Calculated properties

1. Sr2Pt3GaSi4 (P-4m2), neutral Ga-on-Si antisite (site 3 of 3), 30-atom cell, from the pure elements: TM (remark: doubtful: it includes the strain energy of another functional's geometry) energy of formation 0.03 eV
2. Hf6FeGe2 (P31m), neutral Hf interstitial, 27-atom cell, from the pure elements: optPBE-vdW (remark: doubtful: it includes the strain energy of another functional's geometry) energy of formation 3.69 eV